CdCl2 (C2/m) by r2SCAN+D4, averaged at 300 K => average hole effective mass 3.36 m₀
monoclinic Pb3(PO4)2 (C2/c) by r2SCAN, averaged at 300 K => average hole effective mass 2.39 m₀
HgPb2O2Cl2 (C2/m) by a calculation of effective masses (r2SCAN on HSE06+D3's structure, without spin-orbit coupling) => average hole effective mass 1.02 m₀, electron density-of-states effective mass 0.57 m₀, minimum directional electron effective mass 0.39 m₀, maximum directional electron effective mass 1.06 m₀, energy separation to the next conduction band at the CBM 0.81 eV, hole DOS mass 0.99 m₀
MgBiLiCl6 (P312) by r2SCAN+rVV10, averaged at 300 K => average hole effective mass 1.93 m₀
TlGeCl2F (P21/m) by r2SCAN, averaged at 300 K => average hole effective mass 2.33 m₀
InTlCl4 (I-42m) by r2SCAN+rVV10, averaged at 300 K => average hole effective mass 0.83 m₀
Be3Ga7AlI16 (P1) by r2SCAN+rVV10, averaged at 300 K => average hole effective mass 1.76 m₀
CaSn(BO3)2 (R-3) by r2SCAN+rVV10, averaged at 300 K => average hole effective mass 3.20 m₀
cubic double perovskite ScPb2SbO6 by r2SCAN+rVV10, averaged at 300 K => average hole effective mass 0.74 m₀
BiYCl6 (R3) by r2SCAN+rVV10, averaged at 300 K => average hole effective mass 7.68 m₀
Cd2SrBr6 (R-3) by r2SCAN, averaged at 300 K => average hole effective mass 3.15 m₀
InScF6 (P312) by r2SCAN+rVV10, averaged at 300 K => average hole effective mass 17.32 m₀
BiICl2 (P21/m) by r2SCAN, averaged at 300 K => average hole effective mass 2.97 m₀
InYF6 (Amm2) by r2SCAN+rVV10, averaged at 300 K => average hole effective mass 7.96 m₀
BeHg2F6 (C2/c) by r2SCAN+rVV10, averaged at 300 K => average hole effective mass 7.95 m₀
NaLiTiF6 (P312) by r2SCAN+rVV10, averaged at 300 K => average hole effective mass 27.26 m₀